Computed values

Within r²SCAN, Cr2MnC2 in Cmcm is found to have a mean atomic volume of 9.1 Å³/atom.